Calculated properties

## TiNbWN3 (space group P-6), O_i (q = 0) center, 36-atom cell
r²SCAN results
density of states N(E) averaged over approximately E_F ± 0.4 eV: 0.088 states/eV per atom

## V3WMn4 (space group Pmmm), v_V (q = 0) center (14-fold site), 32-atom cell
PBEsol results
density of states N(E) averaged over approximately E_F ± 0.4 eV: 0.630 states/eV per atom

## CuZnAs (space group Cmc21)
LDA results
density of states N(E) averaged over approximately E_F ± 0.4 eV: 0.092 states/eV per atom

## BaNbP2O8 (space group P-3m1), Sn substituting for P, 1 in 6
PBEsol results
density of states N(E) averaged over approximately E_F ± 0.4 eV: 0.009 states/eV per atom

## Ca2GaAl2 (space group C2/m), neutral Ga-on-Al antisite (9-fold site), 30-atom cell
r²SCAN results
density of states N(E) averaged over approximately E_F ± 0.4 eV: 0.412 states/eV per atom

## Y2PtAg (space group P4/mmm), Ag_Y (q = 0) center, 32-atom cell
PBEsol results
density of states N(E) averaged over approximately E_F ± 0.4 eV: 0.644 states/eV per atom

## La2MnZnN (space group P4/mmm), Zn_La (q = 0) center, 30-atom cell
r²SCAN results
density of states N(E) averaged over approximately E_F ± 0.4 eV: 0.597 states/eV per atom
total magnetic moment per cell: 0.001 μ_B
highest spin moment of any atom: 3.180 μ_B

## Zr4C2SbS (space group P-6m2), V_Zr (q = 0) center (site 2 of 2), 32-atom cell
LDA results
density of states N(E) averaged over approximately E_F ± 0.4 eV: 0.382 states/eV per atom

## In5Ga2As2Sb5 (space group R3m), V_Sb (q = 0) center (site 1 of 5), 42-atom cell
r2SCAN+D3(BJ)-ATM results
density of states N(E) averaged over approximately E_F ± 0.4 eV: 0.101 states/eV per atom

## BaCrS3 (space group P6_3/mmc)
PBEsol results
density of states N(E) averaged over approximately E_F ± 0.4 eV: 0.602 states/eV per atom
DOS spin polarization near E_F: 53.78 %
highest spin moment of any atom: 1.706 μ_B

## MgPd4In3 (space group I4/mmm)
MS-B86bl results
density of states N(E) averaged over approximately E_F ± 0.4 eV: 0.345 states/eV per atom

## Mg3Ga13 (space group Amm2), Zn_Ga center (site 3 of 7), 1 in 26
WC results
density of states N(E) averaged over approximately E_F ± 0.4 eV: 0.361 states/eV per atom

## TiNbSi (space group P31m)
PBEsol results
density of states N(E) averaged over approximately E_F ± 0.4 eV: 0.784 states/eV per atom

## BaSrAg8Zn2 (space group P-6m2)
rev-vdW-DF2 results
density of states N(E) averaged over approximately E_F ± 0.4 eV: 0.392 states/eV per atom

## La2Mn3ZnGe4 (space group P-4m2)
LDA results
density of states N(E) averaged over approximately E_F ± 0.4 eV: 0.623 states/eV per atom
DOS spin polarization near E_F: -24.35 %
highest spin moment of any atom: 3.556 μ_B

## Ti6O (space group C2/m), C_O center, 1 in 4
HSE06 results
density of states N(E) averaged over approximately E_F ± 0.4 eV: 0.462 states/eV per atom

## Zr3IrRh2Zn3 (space group P31m), neutral N interstitial, 27-atom cell
BLYP results
density of states N(E) averaged over approximately E_F ± 0.4 eV: 0.666 states/eV per atom

## TaMoIr2 (space group P4/mmm), Pt_Ir center, 1 in 16
HSE06 results
density of states N(E) averaged over approximately E_F ± 0.4 eV: 0.531 states/eV per atom

## FeIr3 (space group Pm-3m), Pb_Fe center, 1 in 8
SCAN+rVV10 results
density of states N(E) averaged over approximately E_F ± 0.4 eV: 0.892 states/eV per atom
DOS spin polarization near E_F: 27.38 %
total magnetic moment per cell: 24.05 μ_B
highest spin moment of any atom: 3.231 μ_B

## FeIr2 (space group P2_1/m), V_Fe (q = 0) center, 24-atom cell
HSE12 results
density of states N(E) averaged over approximately E_F ± 0.4 eV: 0.508 states/eV per atom
DOS spin polarization near E_F: -1.48 %
total magnetic moment per cell: 1.571 μ_B
highest spin moment of any atom: 3.626 μ_B

## RuGa2Al6 (space group P31m), neutral Ga vacancy, 27-atom cell
r²SCAN results
density of states N(E) averaged over approximately E_F ± 0.4 eV: 0.326 states/eV per atom

## Hf2Ti2VSe10, As_Se center (next to 1 Hf and 2 Ti) in a sheet, 10% As
r²SCAN results
density of states N(E) averaged over approximately E_F ± 0.4 eV: 0.315 states/eV per atom
DOS spin polarization near E_F: 37.80 %
total magnetic moment per cell: 1.001 μ_B
highest spin moment of any atom: 1.296 μ_B

## PdIn6 (space group P4/mmm), neutral In vacancy (site 1 of 3), 28-atom cell
r²SCAN results
density of states N(E) averaged over approximately E_F ± 0.4 eV: 0.440 states/eV per atom

## WAl12 (space group Im-3), Cu_Al center, 1 in 48
HSE06 results
density of states N(E) averaged over approximately E_F ± 0.4 eV: 0.308 states/eV per atom